Calculated properties

PBE gives a neutral vacant N site (Va(N)) (site 4 of 4) in GeSi2N4 in P21/m (28-atom cell) (remark: doubtful) a total magnetic moment per cell of 0.083 Bohr magnetons and a maximum spin magnetic moment on a single atom of 0.008 Bohr magnetons.
HSE06 gives Fe substituting for Co (Fe(Co)) (site 2 of 2) in LiCo2O4 in P2/m (12.5% Fe) a total magnetic moment per cell of 5 Bohr magnetons and a maximum spin magnetic moment on a single atom of 2.793 Bohr magnetons.
r2SCAN+rVV10 predicts that a neutral Se-on-Sb antisite (Se(Sb)) (next to 4 Se and 2 Te) in ordered Sb2Se1.5Te1.5 in Pm (40-atom cell) (remark: doubtful) has a total magnetic moment per cell of 0.307 Bohr magnetons and a maximum spin magnetic moment on a single atom of 0.071 Bohr magnetons.
LDA predicts that Mn substituting for Cd in wurtzite CdS in P63mc (25% Mn) has a total magnetic moment per cell of 5 Bohr magnetons and a maximum spin magnetic moment on a single atom of 4.207 Bohr magnetons.